Computed values

Compound  System  Method  Remark  Distance between the film's outermost cation plane and the first electrode plane [Å]  Δz_buckling (first electrode layer) [Å]  Total Bader charge in the interface-side half of the electrode slab [e/nm²]  Average net charge on the film's outermost oxygen atoms from Bader analysis [e]  Δz_max of the film's O beyond its outermost cations [Å]
Pca2_1 Hf0.5Zr0.5O2(111) ferroelectric capacitor with Pt(111) electrodes under short-circuit boundary conditions  6 cation planes thick, ordered alloy, fcc Pt strained to fit the film, abrupt single-domain model, polarization counted from cubic fluorite, with W in place of all the outermost cations and 1 O added for each outermost cation at its top interface, polarized toward the top interface, at the interface that the polarization points away from  r2SCAN+rVV10  not checked against measurements; an electrode reconstructed; the film became distorted at an interface  3.00  0.17  0.10  -1.21  1.07